We ran GGA-PBEsol on the neutral point defect V_Zn (site 3 of 3) in CdZn3S3Se in Pmm2 (relative to the pure elements, supercell of 32 atoms) (remark: doubtful) and found that its formation energy is 3.97 eV.

We ran r²SCAN on the (110) surface of ScTi4Ir5 in P4/mmm (6.2 Å thick film) and found that its density of states within about 0.2 eV of the Fermi level is 0.644 states/eV per atom.